We ran r2SCAN+rVV10 on 1T-TaS₂/α-In₂Se₃ monolayer (octahedral In down) and found that its unrelaxed work of separation is 0.261 J/m², its spacing is 3.30 Å, its work function of the contact is 5.20 eV and its change of vacuum level on adding the sheet is -1.14 eV. We ran r2SCAN+rVV10 on monolayer ZrNCl on Fe(110) and found that its unrelaxed work of separation is 0.428 J/m², its spacing is 2.87 Å, its work function of the contact is 5.09 eV and its change of vacuum level on adding the sheet is -0.395 eV.